Hg$_{2}$Mg$_{4}$STe$_{5}$ (space group P3m1) (under an applied pressure of 3 GPa) was studied in HSE06, where its density of states within about 0.4 eV of the Fermi energy equals 0.154 states/eV per atom.

Within BEEF-vdW, Al$_{4}$PtCo$_{2}$ (space group C2/m) (ordered, space group R-3m, 100% unlike pairs) is found to have a density of states within about 0.4 eV of the Fermi energy of 0.414 states/eV per atom.